Calculated properties

Tin incorporated on the antimony sublattice (SnSb) in B1 yttrium antimonide (x_Sn = 25%) was studied in PBE, where its density of states within about 0.4 eV of the Fermi energy equals 0.353 states/eV per atom.
Neutral interstitial hydrogen (H<sub>i</sub>) in ordered K<sub>0.2</sub>Na<sub>0.8</sub>Cl (Immm) (calculated in a cell of 30 atoms) was studied in PBE, where its total spin magnetic moment of the cell equals 1 Bohr magnetons and its maximum spin magnetic moment on a single atom equals 0.226 Bohr magnetons.
AlGaNP (Pmn2<sub>1</sub>) was studied in LDA, where its formation energy from the elements equals -0.60 eV per atom.
Within LDA, As2SSeBr2 (P21/m) is found to have an electron band mass of 0.31 m0.